Simulation summary

- barium calcium zinc nitride (BaCaZnN2) (space group I4mm, #107): r²SCAN+SOC (remark: doubtful) electron effective mass 0.59 m0
- barium copper tin sulfide (BaCu2SnS4) (space group P3121, #152), point defect As_S (site 1 of 2), 1 in 12: MACE-MPA-0 (machine-learned potential) energy of substitution 1.2 eV
- zirconium platinum antimonide (Zr3Pt4Sb4) (space group I-42m, #121), point defect Zr_Sb⁰ (4-fold site), 33-atom cell: HSE06 hybrid DFT calculated widest band gap in the vicinity of the Fermi level 0.806 eV, calculated occupied-unoccupied gap 0.000 eV
- cesium gold fluoride (CsAuF6) (space group R-3m, #166), (11-20) face, 8.1 Å film: HSE06 hybrid DFT surface energy per unit area 0.1 J/m^2